Calculated properties

Zr5Mo2Ge2C6 (space group P63/mmc); r2SCAN meta-GGA; magnetization M 0.0 μB per atom
Cs2GaAlSe3S (space group C2/c); HSE06 hybrid DFT; calculated lowest direct bandgap 3.08 eV; bandgap calculated with spin–orbit coupling (SOC) 3.06 eV